DFT results

An O atom (bonded to 1 In, 1 Ga and 1 Zn at 1.81 to 2.06 Å) in amorphous InGaZnO₄ with a low mass density of 4.75 g cm⁻³ (defect-free, quenched sample 6) was studied in r²SCAN with semicore states (remark: such values missed their lab check; a learned potential made the glass), where its ¹⁷O C_Q equals 6.36 MHz.